Simulation summary

At the r2SCAN meta-GGA level, AgGeSb in P63mc (at the lattice parameters of NaGeSb) shows an electronic DOS in a window of about ±0.2 eV centered on the Fermi energy of 0.251 states/eV per atom.